the AB-type thermal ALD process for Ir on Ir(211) (A = [Ir(cod)(EtCp)], B = N2H4) (doses: 10 Pa for 2 s then 100 Pa for 10 s, with 5 s purges, cod: 1,5-cyclooctadiene) was studied in a mean-field microkinetic model on rev-vdW-DF2 (worse than guessing on published processes) (remark: this model missed its lab check; every site acts as a step edge in the model; the precursor already loosens a ligand as it lands; the model has no sink for the precursor's carbon, so any that stays limits growth; no growth of Ir, with solid C favoured; that may be false, as this functional puts deposition too far uphill), where its net growth per cycle (GPC) of Ir at 100 °C equals 0.00 atoms/nm², its net growth per cycle (GPC) of Ir at 200 °C equals 0.00 atoms/nm² and its net growth per cycle (GPC) of Ir at 300 °C equals 0.00 atoms/nm².